substitutional Cu on Si sites at the (114)[11̄0] symmetric tilt grain boundary of C11b-WSi₂, replacing Si at the most open boundary site, coverage of one solute atom per 0.82 nm²; r²SCAN (remark: not checked against measurements); bulk-to-segregation-site energy difference for the solute, substitutional in bulk WSi₂ as reference (negative = exothermic segregation) -0.55 eV
Al substituting for Si at the coincidence interface of tetragonal WSi2(110) with Ti-terminated TiN(111), substituting on the most open Si site, one solute atom per 0.71 nm², matched at 4:9 surface cells, rotated by 0.2°, TiN strained by 1.2% and 0.4%; r²SCAN (remark: not checked against measurements; an idealized interface, with no sites tried inside the TiN); bulk-to-segregation-site energy difference for the solute, substitutional in bulk WSi₂ as reference (negative = exothermic segregation) 0.07 eV
C substituting for Si at the coincidence interface of tetragonal WSi2(110) with Si-terminated 3C-SiC(111), one solute atom per 0.71 nm², matched at 4:9 surface cells, rotated by 0.2°, SiC strained by -1.7% and -2.5%; GGA-PBEsol (remark: not checked against measurements; an idealized interface, with no sites tried inside the SiC; a lower, rearranged form isn't counted); segregation energy at the most stable site, relative to a substitutional site in bulk WSi₂ (negative = favorable segregation) -1.34 eV